{"formula": "Mg5P4Sr", "sg": "P-3m1", "xc": "r2SCAN", "mean atomic volume [Å³/atom]": 21.2}
{"formula": "La8Mg", "sg": "I4/mmm", "xc": "PBEsol", "mean atomic volume [Å³/atom]": 32.8}
{"formula": "TaW", "sg": "Cmmm", "xc": "r2SCAN", "mean atomic volume [Å³/atom]": 16.8}
{"formula": "Sc4O4Se3", "sg": "Amm2", "xc": "r2SCAN", "mean atomic volume [Å³/atom]": 15.3}